| formula | symmetry | system | theory | remark | result |
|---|---|---|---|---|---|
| BHCl2* dissociation to BHCl* + Cl* at the (111) surface of copper | - | - | optB88-vdW//rev-vdW-DF2 | not checked against measurements | reaction energy with each species adsorbed separately -0.09 eV |
| amorphous InGaZnO4 of low density (5.53 g/cm³) | - | O atom (neighbours Ga at 1.88 Å (which has 4 O), Zn at 2.02 Å (4 O), Zn at 2.18 Å (6 O), In at 2.23 Å (5 O); 3.04 Å from the defect) at an O vacancy (charge +1; the missing O was bonded to 2 In and 1 Ga; nearest metals In at 2.0 Å, Ga at 2.0 Å, In at 2.7 Å, Ga at 2.9 Å and Zn at 3.3 Å) | LAK on r²SCAN geometries | not checked against measurements; a learned potential made the glass; this form is never the stable one in HSE06 | one-third of the trace of the ¹⁷O hyperfine tensor -39.2 MHz; smallest-magnitude ¹⁷O A-tensor principal component -24.1 MHz; intermediate-magnitude principal component of the oxygen-17 hyperfine interaction -24.3 MHz; ¹⁷O HFC tensor principal value of greatest magnitude -69.3 MHz |
| amorphous indium gallium zinc oxide with an atomic ratio of In:Ga:Zn = 5:1:6 | - | O atom (bonded to 2 In and 1 Zn; 2.85 Å from the defect) at an O vacancy holding one H (charge -1; as H on metal; the missing O was bonded to 1 In, 1 Ga and 1 Zn; nearest metals Ga at 1.6 Å, In at 2.2 Å, Zn at 2.9 Å, In at 3.3 Å and In at 3.5 Å) | LAK on r²SCAN geometries | such values missed their lab check; a learned potential made the glass; it may ionize in a larger cell; metals trap two of the electrons, and in HSE06 such forms are almost never as stable as charge +1 | ¹⁷O quadrupole coupling constant (C_Q) 3.57 MHz |
| hydroxylated monoclinic HfO2 (001) slab, 7.6 bridging OH per nm², 7.6 OH per nm² replaced by F | - | reaction OH(surface) + 1/2 F2(g) → F(surface) + 1/2 O2(g) + 1/2 H2(g), 1.05 nm² surface cell | r²SCAN+rVV10 | not checked against measurements | mean energy of reaction for building up this coverage from zero -0.70 eV |
| the aqueous cleavage of the Ge-S bond of GeH2(OH)-SGeH3 (a cluster model of GeS2) by HBr | - | 3 further explicit waters, etchant at 1 mol/L, its parts already together, direct path with no adduct | PBE0-D3(BJ)/SMD//B3LYP-D4 | this method missed its lab check | Gibbs free energy of activation ΔG‡ at 25 °C for the greatest climb from the reactants or any previously reached minimum 66.6 kJ/mol; decadic logarithm of the Eyring–Polanyi rate per bond in s⁻¹ at 25 °C with the pre-formed etchant complex at 1 mol dm⁻³ 1.1 |
| clean InP(001)-2×4 with mixed dimers | - | reaction Ga(C2H5)3(g) → Ga(C2H5)2* + C2H5* (dissociative adsorption; Ga(C2H5)2 goes to the P atom and C2H5 to the In atom) at the two atoms of one dimer (bare In and bare P), 2.77 nm² cell | r²SCAN+rVV10 | not checked against measurements | adsorption energy of the reactant before it reacts (negative values mean binding) -1.14 eV; reaction energy ΔE, separated reactants → product -1.39 eV |
| rutile TiO2 with 1 Be for Ti and 2 F for O in 16 formula units | - | lowest arrangement found, stress-free, space group P1 | HSE06 on r²SCAN+rVV10 geometries | not checked against measurements; the rutile cell is partly reconstructed; the rutile cell can't hold a distortion that may lower it | calculated band gap 3.49 eV |
| monoclinic yttrium aluminum nitride YAl3N4 | No. 8 | Ru_Al defect, ordered compound, not a random alloy, Wyckoff site 2a, 4 × N at d_avg = 1.95 Å | DD-RSH-CAM | less sure for a partly filled d or f shell | transition level ε(+3/+2) measured from the VBM 0.90 eV; transition level ε(+3/+2) measured down from the CBM 3.36 eV; transition level ε(+2/+1) measured from the VBM 1.23 eV; transition level ε(+2/+1) measured down from the CBM 3.04 eV; transition level ε(+1/0) measured from the VBM 2.27 eV; transition level ε(+1/0) measured down from the CBM 2.00 eV |